First-principles data

Formula & Symmetry & System & Functional & Remark & Result \\
\hline
(2×1)-reconstructed Si$_{0.5}$Ge$_{0.5}$(100) surface with each dimer atom capped by a single hydrogen atom & - & reaction Si-H* + InMe3 → Si-InMe2* + CH4 (ligand exchange on a hydrogen-ended surface), 1.22 nm² cell & transition-state theory on ωB97M-V//r2SCAN+rVV10 & not checked against measurements; one random arrangement of the alloy & log10 of the rate of crossing the barrier in s⁻¹ (from the gas at 1 Torr, per free site, 100 °C) -11.5; log10 of the rate of crossing the barrier in s⁻¹ (from the gas at 1 Torr, per free site, 200 °C) -9.1; log10 of the rate of crossing the barrier in s⁻¹ (from the gas at 1 Torr, per free site, 300 °C) -7.5; log10 of the rate of crossing the barrier in s⁻¹ (from the gas at 1 Torr, per free site, 400 °C) -6.4; log10 of the rate constant of crossing the barrier in s⁻¹ (from the adsorbed state, 100 °C) -5.8; log10 of the rate constant of crossing the barrier in s⁻¹ (from the adsorbed state, 200 °C) -1.9 \\
polar tetragonal (P4mm) PbZr$_{0.5}$Ti$_{0.5}$O$_{3}$(001) slab between the (001) faces of two short-circuited chromium electrodes & - & 16 cation planes thick, ending in (Zr,Ti)O2 below and PbO above, ordered alloy, bcc Cr strained to fit the film, abrupt single-domain model, polarized toward the top interface & spin-polarized r2SCAN+rVV10 on geometries relaxed without spin & the same calculation in HSE06 missed its lab check; sensitive to spin & electron barrier (interface that the polarization points away from) 0.60 eV; electron barrier (interface that the polarization points toward) 0.15 eV; hole barrier (interface that the polarization points away from) 2.20 eV; hole barrier (interface that the polarization points toward) 2.66 eV \\
hydroxylated (110) face of rutile SnO$_{2}$ with 4.7 terminal OH and 4.7 bridging OH per nm² & - & reaction OH* + HCOOH → O2CH* + H2O (surface group's replacement), 1.29 nm² cell & RPBE//r2SCAN+rVV10 & not checked against measurements; sensitive to the slab's thickness & adsorption energy before reaction (negative if bound) -0.18 eV; reaction energy (from the separated reactants to the separated products) 0.26 eV; reaction energy (from the separated reactants to the separated products, at the best site found) 0.09 eV; reaction energy (from the separated reactants to the adsorbed products, before desorption) -0.17 eV; desorption energy of the gaseous product 0.43 eV \\
bare α-Al$_{2}$O$_{3}$(0001) slab & - & band of the umbrella of CH3 bonded to Si (2 modes per cell) at the reacting site after the step SiMe2(NMe2)2 → SiMe2(NMe2)* + NMe2*, 1.4 nm² cell & PBEsol & not checked against measurements; other bonds also changed, which the equation doesn't show; the product may have lower forms; rough, from few k-points & infrared intensity (per cell, summed over both in-plane directions) 61 km/mol \\
fluorinated m-HfO$_{2}$($\bar{1}$11) at a coverage of 18.3 F atoms nm⁻² & - & surface Hf atom (bonded to 5 F and 2 O, and to C of the adsorbate; 0.8 Å below the adsorbate-free surface's top heavy atom) beside intact adsorbed MgCp2, coverage 0.76 per nm² & r2SCAN on r2SCAN+rVV10 geometries & the surface is metastable, as it has a lower form; partly dissociated, with a bond stretched by over 18%; a bond of the surface opens; less sure, as electrons probably drifted into a level that the hole pulls down & Bader charge of Hf (with the core hole, counting its charge) 2.70 e \\
the reaction cyclo[C(CH3)CH(O)CHCCH]* + O* → cyclo[C(CH3)CCCHCH(O)]* + OH* on Ir(100) & - & - & harmonic transition-state theory on RPBE//rev-vdW-DF2 & - & log10 of the forward rate constant in s⁻¹ (200 °C, per site at unit coverages) -1.5; log10 of the forward rate constant in s⁻¹ (300 °C, per site at unit coverages) 1.0; log10 of the forward rate constant in s⁻¹ (400 °C, per site at unit coverages) 2.8; log10 of the backward rate constant in s⁻¹ (300 °C, per site at unit coverages) 0.0 \\
ruthenium & No. 194 & Cu-Cl complex (substitutional Cu and off-center substitutional Cl on two Ru sites), 96-site supercell, 2.81 Å apart, on lattice sites 2.71 Å apart, sharing 1 host neighbour, Cl beside 3 Ru & PBEsol on rescaled r2SCAN geometries & the same calculation in r2SCAN missed its lab check on indium's pairs in Cu and Ag; may include binding to the vacancy beside Cl & binding energy (positive if they attract) 0.318 eV \\
diffusion of the pair of substitutional S and a vacancy on Al sites along the coincidence interface of Al3Sc(111) with Ti(0001) & - & matched at 1:4 surface cells, rotated by 0°, Ti strained by -1.6% and -1.6% & RPBE & the same calculation in r2SCAN missed its lab check; an idealized interface & migration barrier (along [10-1]) 1.27 eV; migration barrier (along [-12-1]) 1.27 eV; migration barrier in the easiest direction minus the bulk's 0.04 eV; migration barrier in the easiest direction minus the bulk's, plus the segregation energy -0.71 eV \\